Computed values

| Compound | Symmetry | System | Method | Remark | Result |
|---|---|---|---|---|---|
| gallium mononitride | - | Fe_Ga–P_N, charge 0, spin 5/2, about C3v symmetry, nucleus: N with 3 Ga at 1.94 Å and 1 Fe at 1.95 Å, 1.95 Å from the atom with the most spin, mean of 3 alike | PBEsol on HSE06 geometries | - | isotropic hyperfine parameter A_iso of ¹⁴N 3.40 MHz; dipolar hyperfine coupling T of ¹⁴N (A∥ = A_iso + 2T) 0.88 MHz; quadrupolar coupling constant C_Q for nitrogen-14 -1.09 MHz; Voronoi atomic spin population ρ 0.197 electrons |
| amorphous Ga2O3 | - | O atom (bonded to 3 Ga; 3.60 Å from the defect) at interstitial H (charge +1; as a hydroxyl; nearest metals Ga at 2.4 Å, Ga at 2.5 Å, Ga at 2.8 Å, Ga at 3.0 Å and Ga at 3.1 Å) | DFT (r2SCAN) | such values missed their lab check; a learned potential made the glass; includes a lasting rearrangement of the glass | ¹⁷O quadrupole coupling C_Q (eQV_zz/h) 4.54 MHz; asymmetry parameter η of the electric field gradient tensor 0.61 |
| Si(100)-(2×1):F with one F on each dimer atom | - | etch step (*Si)SiF3 + Cl(g) → *Si• + SiClF3(g) (Cl• breaking the last Si-Si back bond; once the site has reacted with 2 F2), 1.18 nm^2 surface supercell | RPBE//r²SCAN+rVV10 | r2SCAN+rVV10 missed its lab check on barriers; a barrierless path may exist; semilocal DFT tends to lower or remove radicals' barriers | activation energy from the adsorbed state 0.17 eV |
| hydrogenated amorphous carbon (a-C:H, 36 at.% H, C₉₆H₅₄ cell) | - | reaction C=C + HBr → C(Br)-CH of one molecule with one C=C bond, at one 1.37 Å bond picked for a low product, with the attacked C bonded to 1 H and 2 C, and the double bond's other C to 3 C at angles of 108° and 127° to the bond | r²SCAN on r²SCAN+rVV10 geometries | the same calculation in r2SCAN+rVV10 missed its lab check on reaction energies; the glass is a bond-switching model | energy of reaction from the separated gas molecule and glass, negative when energetically favored -1.44 eV |
| aluminium nitride | - | C_N–Ge_Al, charge +1, spin 1/2, about Cs symmetry, nucleus: Ge with 3 N at 1.88 to 1.89 Å and 1 C at 1.89 Å, part of the defect, 1.89 Å from the atom with the most spin | hybrid DFT (HSE06) | the isotropic part lacks core polarization | ⁷³Ge Fermi contact hyperfine interaction 16.4 MHz; anisotropic ⁷³Ge hyperfine coupling constant b (A∥ = a + 2b) 0.35 MHz |
| Sn substituting for Ru at the Σ3 (111)[1-10] symmetric tilt grain boundary in CsCl-type RuAl | - | 6.49 solute atoms per nm² | PBEsol + Landauer transport | the same calculation in r2SCAN missed its lab check on pure metals' clean boundaries; the solute hardly binds there; the solute's site lies off the boundary plane; the solute changed the boundary's structure; may not be converged | impurity-induced excess boundary resistance (resistance × area) 0.69 fΩ m²; AR 2.19 fΩ m²; average reflection probability R 75.2 %; Landauer conductance per unit cross-sectional area 0.3432 ×10¹⁵ S/m² |
| AlSb (F-43m) with Cd on 3.12% of the Al sites (5.4×10²⁰ cm⁻³) | - | periodic array of neutral dopants, at the undoped r2SCAN+rVV10 lattice, no spin-orbit coupling | LAK on r²SCAN geometries | not checked against measurements | doping-induced shift of the lowest sublevel of the split valence band edge -0.539 eV; weight of the lowest split VBM level in the spectral function 9 %; energy shift upon doping of the second-lowest component of the split valence band maximum 0.121 eV; weight of the second-lowest split VBM level in the spectral function 90 % |
| V_O near the amorphous-Al₂O₃/ZnO(112̄0) interface | - | depth 2.1 Å in a-Al₂O₃ from interface 1, 3-fold Al-coordinated site, E_F = E_V(ZnO), O₂ molecule as reference | HISS | one site in one model; a charge may be bound only by the small cell; not checked against measurements | defect formation energy in charge state +1 2.88 eV |
| fluorite calcium difluoride | - | Auᵢ, most stable configuration on the diffusion path | DFT-PBEsol | not checked against measurements | charge-state +1 relaxation volume, Fermi level pinned to the valence band edge 20.8 Å^3; relaxation volume in charge state +1 with the Fermi level at the conduction band minimum 31.6 Å^3 |
| moly disilicide | I4/mmm, No. 139 | Moᵢ | r²SCAN + transition-state theory with r²SCAN vibrations | this method missed its lab check on diffusion in compounds; its lowest form is Mo on Si's site plus Si interstitial; a lower path may exist | log₁₀(D_d / cm² s⁻¹) of the defect itself at 300 °C, perpendicular to the c axis -12.7 |
| SiH(CH₃)₃* → SiH(CH₃)₂* + CH₃* on Ru(0001) precovered with 5.9 Cl atoms/nm² | - | cell cross-section 1.02 nm^2 | harmonic transition-state theory on r²SCAN+rVV10//rev-vdW-DF2 | the same calculation in rev-vdW-DF2 missed its lab check on clean surfaces' barriers; the barrier may be too high, as the path starts above the reactants' lowest state; only an estimate, as no saddle converged; may be too fast, as any rise to the separated fragments isn't counted | lg(k_fwd/s⁻¹) at 200 °C 4.8; lg(k_fwd/s⁻¹) at 300 °C 5.8; lg(k_fwd/s⁻¹) at 400 °C 6.6 |
| homogeneous gas-phase protolytic reaction between BCl₂OCH₃ and CH₃OH producing BCl(OCH₃)₂ and HCl | - | - | transition-state theory with Eckart tunneling on PBE0-D3(BJ)//ωB97X-D3(BJ) | the same calculation in ωB97M-V missed its lab check on rates | log10 k_HPL at 100 °C (k in cm³/molecule/s) -17.5; log10 k_HPL at 200 °C (k in cm³/molecule/s) -17.0; log10 k_HPL at 300 °C (k in cm³/molecule/s) -16.5; log10 k_HPL at 400 °C (k in cm³/molecule/s) -16.2 |
| fragmentation of surface-bound Al(CH₃)₂Cl into Al(CH₃)Cl and CH₃ adsorbates on Al-terminated Al₃Ta(110) after preadsorption of 15.1 × 10¹⁴ F atoms/cm² | - | cell cross-section 1.4 nm^2 | rev-vdW-DF2 | this method missed its lab check on clean surfaces' barriers; the layer has a lower arrangement that the search missed; the saddle has no imaginary mode on a rigid slab; the surface itself rearranges; counts from the reactant's rearranged layer; the search may have missed a lower arrangement of the layer; may include a further rebuilding of the surface; any barrier to entering the layer is left out | apparent activation barrier, referenced to the gas-phase reactant 0.15 eV |
| unsupported 6-cation-layer Hf₀.₅Zr₀.₅O₂ (001) slab cleaved from the monoclinic P21/c phase | - | 2×1 lateral cell, Hf and Zr alternating plane by plane, bare surfaces, 2 Gd on Hf sites and 1 O vacancy per 53 Å² cell, dopants at the outermost cation layer, face with the lower vacuum level before doping | r²SCAN+rVV10 | not checked against measurements | effective coordination number averaged over Gd sites 4.75; average Gd–ligand distance in the first coordination shell 2.239 Å; mean net atomic charge of Gd from Bader analysis 2.08 e; smallest gadolinium–gadolinium spacing 4.11 Å; shortest Gd–V_O distance 2.23 Å; average change in host bond vectors far from the dopant sites 0.02 Å |
| elemental iron | Im3̄m, No. 229 | (123)[1̄1̄1] shear loading, all other σ_ij = 0 | RPBE | functionals differ widely for this metal | shear stress (true) at 17.5% applied shear strain 5.32 GPa; shear stress (true) at 21% applied shear strain 5.16 GPa |
| ZrO₂, tetragonal, S.G. P42/nmc, cation sites 12.5% Sc and 6.25% W | - | zero stress, one Zr₂₆Sc₄W₂O₆₄ special quasirandom structure (SQS) | DFT-PBEsol | the same calculation in r2SCAN+rVV10 missed its lab check; the tetragonal cell is distorted, and is tetragonal only on average | ε_r^S (static, mean) 44.7; minimum principal static dielectric constant (clamped, constant strain) 24.5; intermediate principal static dielectric constant at constant strain 49.1; highest principal static k value at fixed strain 60.5 |
| amorphous In-Ga-Zn oxide (In:Ga:Zn = 3:2:1) | - | O atom (bonded to 2 In and 1 Ga; 2.89 Å from the defect) at an O vacancy holding one H (charge -1; as H on metal; the missing O was bonded to 2 In and 2 Ga; nearest metals Ga at 1.6 Å, In at 2.1 Å, Ga at 2.2 Å, In at 2.8 Å and Zn at 3.4 Å) | DFT (r2SCAN) | not checked against measurements; a learned potential made the glass; it may ionize in a larger cell; metals trap two of the electrons, and in HSE06 such forms are almost never as stable as charge +1; without the cell's charged background, about 0.2 eV higher per unit of positive charge; with the core hole its sign may differ | O 1s BE shift (initial state only) vs. mean O BE of the defect-free film -0.35 eV; initial-state contribution to the O 1s binding energy shift, referenced to the same atom with no defect present 0.03 eV |
| In interstitial in a-TaB₂ | - | relaxed from the largest voids, site-averaged | PBEsol on r²SCAN geometries | not checked against measurements; a learned potential made the glass | E_sol vs. bulk In 3.38 eV |
| fluorine-passivated germanium (111) surface | - | reaction H(g) + F* → HF(g) (abstraction by a radical) at a surface Ge atom, periodic surface cell, 1.25 nm² | RPBE//r²SCAN+rVV10 | r2SCAN+rVV10 missed its lab check on barriers | activation energy from the adsorbed state 0.26 eV; ΔE‡ measured from the infinitely separated reactants 0.28 eV; E_a,rev (from adsorbed products) 1.95 eV; E_a,overall incl. desorption (largest energy increase from any state to a later one) 0.28 eV |
| clean Co(0001) | - | ordered monolayer of the amine C10H6F17N (R-NH2 → RNH2*, R = 1H,1H,2H,2H-perfluorodecyl), coverage 3.81 molecules nm⁻², 2 per surface cell | rev-vdW-DF2 | this kind of calculation missed its lab check; such changes were mostly too negative | Φ_coated − Φ_uncoated -1.57 eV |
| non-crystalline Ga-Zn oxide of metal composition Ga:Zn = 2:1 | - | Ga atom (bonded to 4 O; 3.70 Å from the defect) at interstitial H (charge -1; as H on metal; nearest metals Zn at 1.6 Å, Ga at 1.9 Å, Ga at 2.9 Å, Ga at 2.9 Å and Ga at 3.0 Å) | DFT (r2SCAN) | not checked against measurements; a learned potential made the glass; usually not the lowest form at this charge; without the cell's charged background, about 0.2 eV higher per unit of positive charge; with the core hole its sign may differ | Ga 1s BE shift (initial state only) vs. mean Ga BE of the defect-free film -0.22 eV; initial-state contribution to the Ga 1s binding energy shift, referenced to the same atom with no defect present -0.09 eV |
| the gas-phase ion-pair formation e⁻ + WCl5(OtBu) → WCl5⁻ + OtBu⁺ (rearranged) + e⁻ | - | - | ωB97M-V//ωB97X-D3(BJ) | not checked against measurements; far from the other functionals | thermodynamic threshold (T = 0 K) 5.06 eV |
| SiH₂ adsorbed on silicon-terminated IrSi(011) (lattice axes b < a < c) with a precoverage of 15.3 Si per nm² | - | cell cross-section 1.57 nm^2 | r²SCAN+rVV10//rev-vdW-DF2 | the same calculation in rev-vdW-DF2 missed its lab check on clean surfaces; the surface itself rearranges; the layer is metastable | energy of formation from SiH₄(g) and H₂(g) -0.85 eV |
| non-crystalline Ga-Zn oxide of metal composition Ga:Zn = 1:1 | - | O atom (bonded to 2 Ga and 1 Zn; 3.48 Å from the defect) at interstitial H (charge -1; as a hydroxyl; nearest metals Zn at 2.4 Å, Zn at 2.5 Å, Ga at 2.6 Å, Ga at 2.7 Å and Zn at 2.7 Å) | LAK on r²SCAN geometries | such values missed their lab check; a learned potential made the glass; metals trap two of the electrons; includes a lasting rearrangement of the glass | ¹⁷O quadrupole coupling C_Q (eQV_zz/h) 5.16 MHz |
| amorphous HfO2 with 6.7 OH per nm², then modified (added HCl: 6.7 per nm²) | - | recoil ejection of H3O from the surface, H₃O kicked as a whole along the outward surface normal, no covalent bonds to the surface, O 0.41 Å below the highest atom, 1.19 nm² cell, 0 K | r²SCAN+rVV10 on r²SCAN geometries | not checked against measurements; it's an ion on the surface but leaves neutral, so this includes moving an electron; a learned potential made the glass | neutral H₃O removal energy at frozen geometry 6.82 eV |
| bixbyite indium sesquioxide | - | Pᵢ, 1×10²⁰ cm⁻³ of defects in the +5 charge state, neglecting phonon-carrier scattering | HSE06 (partly with r²SCAN force constants) + T-matrix and Boltzmann transport | the same calculation in r2SCAN missed its lab check on dopants that give free carriers; the defect's scattering is probably a little low; rough, as an atom is too loosely held to be harmonic | 200 K lattice thermal conductivity 6.66 W m⁻¹ K⁻¹; 400 K lattice thermal conductivity 4.56 W m⁻¹ K⁻¹; 600 K lattice thermal conductivity 3.69 W m⁻¹ K⁻¹ |
| iridium | Fm3̄m, No. 225 | random substitution of iridium by niobium, 2.9 defects per 100 lattice sites | DFT-PBEsol | - | shortest Nb–Nb distance 2.87 Å; smallest separation between any niobium atom and its nearest iridium neighbour 2.64 Å; shortest Ir–Ir distance 2.65 Å |
| amorphous SiO2 with one OH group to six Si (modelled as Si36O75H6) | - | reaction Si-O + CH3OH → Si-OCH3 + H-O of one molecule with one Si-O bond, at one 1.63 Å bond picked for a low transition state, with the attacked Si bonded to 4 O, and the leaving O to 2 Si at an angle of 138° to the bond, at the transition state | r²SCAN+rVV10 | the glass is a bond-switching model | QTAIM charge of the attacked Si center 3.26 e; Bader effective charge of the departing O atom -1.55 e; q_Bader(O of the molecule) -1.34 e; Bader effective charge of the H atom that undergoes transfer 0.66 e |
| InN(0001) with adsorbed H | - | reaction NH3(g) + H* → NH2* + H2(g) (exchange with a surface group; the molecule's H atom bonds to the surface group's H atom, and the rest of the molecule stays on the surface) at a surface In atom, H adatoms at 0.75 per surface atom, 1.30 nm² cell | ωB97M-V//r²SCAN+rVV10 | not checked against measurements | reactant adsorption energy (negative if bound) -1.70 eV; E(separated products) − E(separated reactants) -0.46 eV; energy change from separated reactants to products still adsorbed on the surface -0.55 eV; desorption energy of the gaseous product 0.09 eV |
| short-circuited Re(0001)/Pca2_1-ZrO₂(001)/Re(0001) heterostructure | - | single-domain film of 8 cation planes, atomically sharp contacts to hcp rhenium strained to match it, polarization with respect to the cubic fluorite phase | PBEsol with a finer k-mesh on r²SCAN+rVV10 geometries | the same calculation in r2SCAN+rVV10 missed its lab check; the electrode is strained by up to 6.0%; includes any change in the interface's bonding | electron barrier change ΔΦ_n upon polarization switching (away from the electrode minus toward it) -0.83 eV |
| Zn₃MgSe₄ | P4̄3m, No. 215 | Ir_Zn, alloy with ordered site occupancies | DFT (r2SCAN) | - | shortest Ir–Se bond length, q = +2 2.40 Å; off-center displacement of Ir (charge state +2) 0.01 Å; shortest Ir–Se bond length, q = +1 2.45 Å; off-center displacement of Ir (charge state +1) 0.02 Å; shortest Ir–Se bond length, q = 0 2.51 Å; off-center displacement of Ir (charge state 0) 0.01 Å |
| near-interface Sn_Ga in an a-HfO₂/a-InGaZnO₄ stack | - | 1.2 Å into the a-InGaZnO₄ from interface 1 | HISS | one site in one model; shallow levels aren't counted; includes a wider rearrangement of the stack | most stable charge state over the full E_F range of the a-InGaZnO₄ bandgap 1 e |